Simulation summary

1. perovskite-structured KNbO3, (001) film at -2% biaxial strain, space group P4mm, pseudocubic axes a ≤ b: PBEsol on r2SCAN+rVV10 geometries (remark: not checked against measurements) average a-axis dynamical effective charge of potassium 1.15 e, average K Born charge Z* parallel to b 1.15 e, average c-axis Born charge of potassium 1.20 e, average a-axis dynamical effective charge of niobium 8.97 e, average Nb Born charge Z* parallel to b 8.97 e, average c-axis Born charge of niobium 6.38 e